cubic lead hafnate by r²SCAN → bulk modulus 185 GPa; vs observed: PbHfO3 (orthorhombic perovskite, Pbam): bulk modulus 142 GPa
Ge3SSeTe in P3m1 by PET-OMat-S (machine-learned potential) → bulk modulus 34 GPa
simple cubic tin by PBEsol+D3(BJ) → bulk modulus 61 GPa; vs observed: Sn (β, I41/amd): bulk modulus 58.2 GPa (293 K)
rhombohedral Ga2O6ScTi in R3, #146 by SevenNet-l3i5 (machine-learned potential) → bulk modulus 170 GPa
Al4TeSe2S in P3m1, on the lattice of Ga4TeSe2S by PBE+D3(BJ) → bulk modulus 34 GPa
tetragonal Ru2TaTi in P4/mmm, #123 by MACE-MPA-0 (machine-learned potential) → bulk modulus 225 GPa
hexagonal HfIn2O6Zn in P-6m2, #187 by SevenNet-l3i5 (machine-learned potential) → bulk modulus 146 GPa
tetragonal Cu2PdZr in P4/mmm, #123 by EAM (force field) → bulk modulus 141 GPa